Compound  System  Method  Remark  Stable charge state throughout the Si band gap [e]
O_i close to the Si(110)–SiO2 boundary  9.3 Å into the Si from interface 1, bonded to 2 Si at charge 0  DFT (r2SCAN)  one site in one model; shallow levels aren't counted  0.00